{"formula": "chlorine on Co sites in the CoAl(110) / Si-terminated 3C-SiC(111) coincidence interface", "case": "area per solute 0.90 nm², supercell with 8:11 surface cells, rotation angle 12.4°, in-plane strains in SiC of 3.1% and -3.3%", "xc": "r2SCAN", "remark": "not checked against measurements; an idealized interface, with no sites tried inside the SiC; may not be fully relaxed; the host has moments that may be an artifact; the interface was relaxed in a higher electronic state; the solute relaxes over 1 Å off that site", "segregation energy from a substitutional site in bulk CoAl (negative if bound) (most stable site) [eV]": -3.83}